{"compound": "sodium gallate", "space_group": "I4̄2d", "system": "ε_biax = -2% in the (100) plane", "method": "DFT (LDA)", "strain energy [meV/atom]": 4.703, "half-trace of the in-plane stress tensor (compression negative) [GPa]": -2.893}
{"compound": "PdCs₂H₄", "space_group": "P4₂/mnm", "system": "+1.2% [001] uniaxial strain", "method": "optB88-vdW", "strain energy [meV/atom]": 0.142, "uniaxial stress (tension positive) [GPa]": 0.159}
{"compound": "HfSSe", "space_group": "P3m1", "system": "ε_biax = -1% in the (0001) plane", "method": "PET-OMAD-S+D3(BJ) (machine-learned potential)", "strain energy [meV/atom]": 1.872, "half-trace of the in-plane stress tensor (compression negative) [GPa]": -1.436}
{"compound": "lead dioxide", "space_group": "C2/m", "system": "+3% [010] uniaxial strain", "method": "DFT-HSE06", "strain energy [meV/atom]": 6.652, "uniaxial stress (tension positive) [GPa]": 4.644}